Simulation summary

We ran HSE06@PBE on orthorhombic SnSi<sub>2</sub>O<sub>6</sub> (space group C222, orthorhombic) and found that its calculated lowest direct bandgap is 4.988 eV.